Computed values

DD-RSH-CAM gives a zirconium-on-zinc substitution in sphalerite ZnTe a no-phonon line energy for hole trapping by the defect in charge state 0 of 1.45 eV, a Franck–Condon shift for hole capture at charge 0 of 0.23 eV, a photoluminescence peak energy for radiative recombination of a valence-band hole with the defect in charge state 0 of 1.22 eV and a PL band width W(300 K) for hole capture by the 0 state of 0.26 eV. DD-RSH-CAM gives a zinc-on-indium substitution in monoclinic Al7 In1 N8 (space group Cm) (ordered phase of the alloy) (remark: a charge may not be stable; a lower state may be missing; this method missed its lab check on levels) a ZPL (e⁻ capture at q = 0) of 3.81 eV, a Franck-Condon shift dFC for capture of an electron by a center of charge 0 of 0.84 eV, an average phonon energy for electron capture in charge state 0 of 67 meV, a lower bound to the Huang-Rhys S factor for electron capture at a centre in charge state 0 of 12.5, a classical barrier for nonradiative electron capture in the 0 charge state of 2.62 eV and a luminescence band maximum for radiative capture of an electron by the defect with charge 0 of 2.97 eV. r²SCAN with HSE06 band edges predicts that a platinum-on-aluminum substitution in monoclinic Al7 Ga1 N8 (space group Cm) (ordered-alloy cell, site 2a, N coordination number 4, mean interatomic distance to these N atoms 1.90 Å) has a no-phonon line energy for hole trapping by the defect in charge state -1 of 2.92 eV, a Franck–Condon shift for hole capture at charge -1 of 0.78 eV, an average vibrational quantum for hole capture by a center of charge -1 of 57 meV, a lower limit of the Huang-Rhys parameter for hole capture at q = -1 of 13.8, a classical barrier for nonradiative hole capture in charge state -1 of 1.47 eV and a PL band width W(300 K) for hole capture by the -1 state of 0.55 eV. r²SCAN+rVV10 with HSE06 band edges + a polaron self-interaction correction gives Zn on B's site in h-BN (space group P63/mmc) (remark: this method missed its lab check on levels) a ZPL (e⁻ capture at q = 0) of 2.97 eV, a Franck-Condon shift dFC for capture of an electron by a center of charge 0 of 0.49 eV, an average phonon energy for electron capture in charge state 0 of 120 meV, a classical barrier for nonradiative electron capture in the 0 charge state of 3.15 eV and an emission linewidth at 300 K for electron capture by the 0 charge state of 0.58 eV.